DFT results

Compound & Space group & System & Theory & Remark & Surface formation energy [J/m^2] & experiment \\
\hline
double perovskite strontium nickel molybdate (100) surface & I4/m & thickness t = 11.1 Å & GGA-PBE & not the ground state & 0.89 & - \\
PtPdTe4 (010) surface & P2_1/c & thickness t = 13.5 Å & LDA & doubtful: it includes the strain energy of another functional's geometry & 0.61 & - \\
rutile-type zirconium dioxide (100) surface & P4_2/mnm & thickness t = 9.7 Å & rigid-ion Morse (force field) & - & 2.51 & ZrO2 (monoclinic, P21/c): mean surface energy = 1.9 J/m² (surface enthalpy, derived from calorimetric data) \\
scandium orthophosphate (100) surface & I-4 & thickness t = 14.3 Å & r²SCAN & - & 0.94 & - \\
Li2PdGa (110) surface & F-43m & thickness t = 12.8 Å & LDA & doubtful: it includes the strain energy of another functional's geometry & 1.12 & - \\
FeAsCl (010) surface & Pmn2_1 & thickness t = 11.4 Å & GGA-PBEsol & doubtful & 1.80 & - \\
Hf2ZrCN2 (110) surface & I4mm & thickness t = 4.5 Å & GGA-PBEsol & - & 1.89 & - \\
SnS & Pnma & (010) surface, 8.0 Å film & LDA & - & 0.60 & - \\
beta-Sn3N4 & P63/m & (0001) surface, 3.4 Å film & GGA-PBE & doubtful: it includes the strain energy of another functional's geometry & 0.92 & - \\
Ni2GeSi (100) surface & Pmn2_1 & thickness t = 5.0 Å & GGA-PBEsol & - & 1.86 & - \\
MgAl5 (010) surface & C2/m & thickness t = 8.8 Å & PBE+D3 & doubtful: it includes the strain energy of another functional's geometry & 1.17 & - \\
MgZn4S4Se & R3m & (11-20) surface, 5.8 Å film & GGA-PBEsol & - & 0.54 & - \\
In3Al2P5 (11-20) surface & R3m & thickness t = 4.0 Å & GGA-PBEsol & - & 0.62 & - \\
SnGeO4 (100) surface & I-4m2 & thickness t = 7.8 Å & rigid-ion Morse (force field) & - & 1.72 & - \\
elpasolite Cs2KScCl6 & Fm-3m & (110) surface, 7.8 Å film & GGA-PBE & - & 0.15 & - \\
SrCaPCl (110) surface & P4/mmm & thickness t = 9.1 Å & PBEsol+D3(BJ) & doubtful: it includes the strain energy of another functional's geometry & 0.56 & - \\